| Formula | Symmetry | Case | Functional | Remark | Result |
|---|---|---|---|---|---|
| Cd2Ge2As3N | C2 | partner: MgO(001) | r2SCAN meta-GGA | - | work of adhesion to MgO(001) by r2SCAN 0.21 J/m²; wetting ratio with MgO(001) by r2SCAN 0.13 |
| trigonal CaSb₂O₆(101̄1)/tetragonal SrMoO₄(101) junction | - | - | r2SCAN+rVV10 with HSE06 band edges | - | valence offset (film less substrate) -0.664 eV; conduction offset (film less substrate) -1.04 eV |
| tetragonal InGaSb₂(100) [zincblende (110)] with a hexagonal NbSi₂(101̄1) overlayer | - | - | r2SCAN+rVV10 | this method failed a lab check: work of separation | work of separation 1.35 J/m² |
| trigonal Pd₃P₂S₈(0001) with a hexagonal MoSe₂(0001) overlayer | - | - | r2SCAN+rVV10 | - | work of separation 0.116 J/m²; shortest distance across 3.54 Å; interface dipole 0.0551 eV |
| tetragonal CsAgO(101)/monoclinic B₄C(010) junction | - | - | r2SCAN+rVV10 with HSE06 band edges | - | valence offset (film less substrate) -0.467 eV; conduction offset (film less substrate) -1.52 eV |
| Sb on Si(001) | - | - | r2SCAN meta-GGA | - | interface energy 0.512 J/m² |
| trigonal MgBr₂(0001)/rhombohedral NaInS₂(101̄1) junction | - | - | r2SCAN+rVV10 with HSE06 band edges | - | valence offset (film less substrate) -2.08 eV; conduction offset (film less substrate) 0.580 eV |
| cubic InP(100) with a trigonal MgBe₂N₂(101̄1) overlayer | - | - | r2SCAN+rVV10 | - | work of separation 0.683 J/m²; shortest distance across 2.36 Å; interface dipole -1.05 eV |
| orthorhombic Ta₃N₅(110) with an orthorhombic BaI₂(100) overlayer | - | - | r2SCAN+rVV10 | - | work of separation 0.548 J/m²; shortest distance across 2.91 Å; interface dipole -0.0417 eV |
| cubic ZnSe(100)/tetragonal BiOBr(001) junction | - | - | r2SCAN+rVV10 with HSE06 band edges | - | valence offset (film less substrate) 2.52 eV; conduction offset (film less substrate) 2.06 eV |
| monoclinic HfSe₃(001) with a cubic ScAl₃(100) overlayer | - | - | r2SCAN+rVV10 | this method failed a lab check: work of separation | work of separation 1.14 J/m² |
| Bi₂Al₂Y₅ | Cmce, orthorhombic | - | r2SCAN meta-GGA | - | shear modulus 33 GPa; Young's modulus 84 GPa |
| orthorhombic CaZrO₃(001)/rhombohedral CaPtF₆(011̄2) junction | - | - | r2SCAN+rVV10 with HSE06 band edges | - | valence offset (film less substrate) 0.889 eV; conduction offset (film less substrate) 1.88 eV |
| cubic Rb₂S(111) with a fcc Al(100) overlayer, fit 2 | - | - | r2SCAN+rVV10 | this method failed a lab check: work of separation | work of separation 0.258 J/m² |
| W(110)–polar orthorhombic hafnia-structured ZrO₂(110) interface | - | - | r2SCAN+rVV10 | this method failed a lab check: a work of adhesion's change between two substrates | work of separation 1.99 J/m²; work of adhesion (at most twice the metal's surface energy) 1.99 J/m²; contact angle 119 degrees |
| cubic GaAs(110) with an orthorhombic CaTiO₃(001) overlayer | - | - | r2SCAN+rVV10 | - | work of separation 1.24 J/m²; shortest distance across 1.97 Å; interface dipole -1.74 eV |